At the r2SCAN+rVV10 level, tin titanium oxide (SnTiO₃) (P2₁/m) shows a volume of 14 Å³ per atom.
At the rSCAN level, P incorporated on the Si sublattice (P_Si) (site 8 of 10) in SnGeSi₁₀ (Pmm2) (1 out of 20) (remark: doubtful) shows a net spin moment of the cell of 0.117 μB and a largest spin moment on one atom of 0.012 μB.
At the HSE06 level, neutral B on the N site (B_N) in NaSr₄B₃N₆ (Im-3m) (28-atom supercell) shows a calculated widest gap near the Fermi level of 1.740 eV, a calculated gap between filled and empty levels of 1.740 eV, a net spin moment of the cell of 2 μB and a largest spin moment on one atom of 0.489 μB.
At the HSE06 level, the (010) surface of Cs2Li3I5 (C2/m) (7.0 Å film) shows a calculated smallest direct gap of 4.389 eV.
According to PBEsol, Ge incorporated on the Bi sublattice (Ge_Bi) (site 2 of 2) in rhombohedral BaBiO₃ (R-3) (1 out of 6) has a substitution energy of -1.5 eV.
According to rev-vdW-DF2, a sheet of WMo2Se4Te2 (Cm) (1 layer) (remark: doubtful) has an electron affinity of 4.2 eV.
At the r2SCAN level, a neutral Sn vacancy in SnCo3Ge2 (P6/mmm) (36-atom cell) shows a mean outward shift of the defect site's first shell of neighbours of -0.078 Å and a largest shift of a host atom of 0.078 Å.
At the HSE06 level, ScSn₃ intermetallic (P6₃/mmc) shows a density of states within about 0.4 eV of the Fermi level of 0.449 states/eV per atom.
According to SevenNet-l3i5 (machine-learned potential), scandium gallium oxide (Sc₃GaO) (P6₃/mmc) has a formation energy of -1.5 eV per atom.
According to HSE06, the (100) surface of CsAg3Se2 (C2/m) (22.8 Å film) has a mean distance to the nearest neighbour of 2.809 Å, a distance between the film's outermost nuclei of 21.43 Å and a shortest distance between two atoms of 2.537 Å.
According to SevenNet-l3i5 (machine-learned potential), Bi incorporated on the Sb sublattice (Bi_Sb) (site 3 of 4) in indium gallium antimonide (In₅Ga₂Sb₇) (I-4m2) (1 out of 14) has a substitution energy of 0.3 eV.
According to optB88-vdW, Co incorporated on the Ni sublattice (Co_Ni) (site 3 of 4) in MnFe₄PdNi₄ intermetallic (P4mm) (x_Co = 25%) has a density of states within about 0.4 eV of the Fermi level of 1.064 states/eV per atom, a spin polarisation near the Fermi level of -29.74 %, a net spin moment of the cell of 17.52 μB and a largest spin moment on one atom of 3.211 μB.
At the r2SCAN level, vanadium incorporated on the Hf sublattice (site 1 of 2) in hafnium tantalum tungsten carbide (HfTa₂WC₄) (R3m) (x_V = 16.7%) shows a lattice constant a of 3.156 Å, a lattice constant c of 61.82 Å, a mean distance from the doped site to its 6 nearest neighbours of 2.230 Å and a change in volume per atom of -0.738 %.
According to PBEsol, strontium calcium tin silicide (Sr₃Ca₃SnSi₂) (P-62c) has a volume of 31 Å³ per atom.
At the r2SCAN level, Cd substituting for Cu in Ag3CuF8 (R-3m) (1 in 4) shows a lattice constant a of 7.498 Å, a lattice constant c of 9.527 Å, a mean distance from the doped site to its 6 nearest neighbours of 2.197 Å and a change in volume per atom of 1.938 %.
According to r2SCAN, the (010) surface of Al5P4As (Cm) (5.8 Å film) has a surface energy of 1.1 J/m².